First-principles data

Compound & Space group & System & Functional & Remark & Result \\
\hline
Ba$_{3}$Co$_{4}$Ge$_{4}$ & I$\bar{4}$3m, #217 & neutral antisite cobalt on the germanium sublattice, 33-atom host supercell & SOGGA & - & DOS within ~0.4 eV of E$_{F}$ 0.857 states/eV per atom; spin polarization near E$_{F}$ -13.63 %; net spin magnetic moment per cell 4.205 μB; max. atomic spin moment m$_{s}$ 1.722 μB \\
tetragonal VIr & - & (101)-oriented surface, 17.4 Å slab & HSE06 & - & DOS within ~0.2 eV of E$_{F}$ 0.502 states/eV per atom \\
Co$_{11}$NiZn$_{4}$C$_{2}$ & I4mm, #107 & - & PBEsol & - & mean atomic volume 10 Å3/atom \\
Sc3C2 & R-3c & Hf substituting for Sc, 1 in 18 & r²SCAN & doubtful: the cells may differ in a second way, such as a distortion that only some of them made, so their differences needn't come from the stated change & DOS within ~0.4 eV of E$_{F}$ 0.592 states/eV per atom \\
Sr$_{3}$RhN$_{3}$ & P6$_{3}$/m, #176 & neutral vacant nitrogen site, 28-atom host supercell & r2SCAN+SOC & - & DOS within ~0.4 eV of E$_{F}$ 0.567 states/eV per atom \\
SrMg$_{2}$Ir$_{2}$ & I4/mmm, #139 & (100)-oriented surface, 13.1 Å slab & N12 & - & vacuum work function 3.5 eV \\
La$_{7}$Rh$_{3}$ & P6$_{3}$mc, #186 & iridium on the rhodium site, 1-in-12 replacement & PBEsol & - & substitution energy -0.1 eV \\
spinel zinc gallate & Fd$\bar{3}$m, #227 & calcium on the zinc site, 1-in-8 replacement & r²SCAN & - & unit-cell parameter a 8.374 Å; average distance from the dopant site to its 4 nearest neighbors 2.140 Å; per-atom volume change ΔV/V$_{0}$ 1.665 % \\
CdHg$_{4}$SeTe$_{4}$ & Imm2, #44 & (100)-oriented surface, 9.1 Å slab & LDA & - & ionization energy 5.2 eV \\
Zr$_{3}$Cr$_{8}$Al & P3m1, #156 & hafnium on the zirconium site (next to 12 Cr and 4 Zr), 1-in-9 replacement & PET-OMAD-S (machine-learned potential) & - & substitution energy -0.2 eV \\
CaRhN & P42/mmc & neutral N vacancy, 24-atom cell, from the pure elements & MACE-MPA-0 (machine-learned potential) & - & formation energy E$_{f}$ 1.8 eV \\
MgSc$_{2}$Ir & Fm$\bar{3}$m, #225 & (110)-oriented surface, 7.0 Å slab & HSE06 & - & DOS within ~0.2 eV of E$_{F}$ 0.689 states/eV per atom \\
Pd$_{2}$PTe$_{3}$ & P$\bar{3}$m1, #164 & - & r2SCAN-L & - & DOS within ~0.4 eV of E$_{F}$ 0.453 states/eV per atom \\
Ti$_{2}$MnIn & P4/mmm, #123 & (110)-oriented surface, 6.4 Å slab & HSE06 & - & DOS within ~0.2 eV of E$_{F}$ 0.414 states/eV per atom \\
CaO$_{3}$ & Aea2, #41 & - & HSE06 & - & unit-cell parameter a 5.786 Å; b-axis length 6.054 Å; c lattice constant 5.612 Å; ρ 2.975 g cm⁻³; ⟨d$_{NN}$⟩ 1.670 Å; mean separation ⟨d⟩ between calcium and its 12 closest neighbors 2.659 Å \\
indium(I) selenide & P$\bar{3}$m1, #164 & (10$\bar{1}$0)-oriented surface, 10.5 Å slab & r²SCAN & - & DOS within ~0.2 eV of E$_{F}$ 0.189 states/eV per atom \\